{"compound": "TiInO3", "space_group": "R3c", "method": "DFT (PBEsol)", "D_calc [g/cm³]": 6.146, "nearest-neighbor distance averaged over all atoms [Å]": 1.986, "lattice parameter along the a axis [Å]": 5.459, "cell parameter along the c axis [Å]": 13.24, "In–neighbour distance averaged over the 6 closest atoms [Å]": 2.361, "Ti–neighbour distance averaged over the 6 closest atoms [Å]": 1.990}
{"compound": "SrPtIn2", "space_group": "Cmcm", "system": "(001) face, 3.9 Å thick film", "method": "DFT (PBEsol)", "remark": "doubtful", "DOS within ~0.2 eV of E_F [states/eV per atom]": 1.122}
{"compound": "MoSeTe", "space_group": "R3m", "method": "PBE+D3(BJ)", "bulk elastic modulus [GPa]": 54}
{"compound": "GaAlN2", "space_group": "R3m", "system": "(11-20) surface, 4.7 Å film", "method": "DFT (LDA)", "remark": "doubtful: it includes the strain energy of another functional's geometry", "specific surface energy [J/m2]": 2.4}
{"compound": "zirconium orthogermanate (ZrGeO4)", "space_group": "I-4m2", "system": "(100) face, 3.9 Å thick film", "method": "DFT (PBEsol)", "EA [eV]": 4.6}
{"compound": "HfTiS2Se2", "space_group": "Pm", "system": "nanosheet, 2 monolayers", "method": "WC", "remark": "doubtful", "DOS within ~0.2 eV of E_F [states/eV per atom]": 0.103}
{"compound": "CdZnSe2", "space_group": "P3m1", "system": "(11-20) face, 8.1 Å thick film", "method": "DFT (PBE)", "EA [eV]": 3.7}
{"compound": "CaMnBi2", "space_group": "P4/nmm", "system": "(100) face, 6.8 Å thick film", "method": "DFT (PBEsol)", "remark": "not the ground state", "electron work function [eV]": 3.7}